We ran PBEsol on an Ag adatom on Mo(100) and found that its distance to the nearest Mo atom (at its lowest site) is 2.82 Å, its height above the clean surface's outermost atom (at its lowest site) is 1.79 Å, its Bader charge (at its lowest site) is -0.40 e and its magnitude of its Hirshfeld spin moment (at its lowest site) is 0.00 μB.